Calculated properties

Cu₂ZnGeSe₂S₂ (Fmm2, No. 42); r2SCAN meta-GGA; energy of formation -0.49 eV per atom
Ca₂BiGaO₆ (P2₁/c, No. 14), point defect Sn_Bi; r2SCAN with HSE06 band edges (remark: further charges may be stable); transition level above valence band (+1/0) 0.93 eV; transition level below conduction band (+1/0) 1.82 eV; transition level above valence band (0/-1) 0.96 eV; transition level below conduction band (0/-1) 1.78 eV